Formula  Symmetry  Functional  Near-Fermi-level density of states (DOS, window half-width ≈ 0.4 eV) [states/eV per atom]  Spin polarization near the Fermi level [%]  max. atomic spin moment ms [μB]
Mn6HgSe7  I-4m2, No. 119  PBEsol  0.434  -52.01  4.300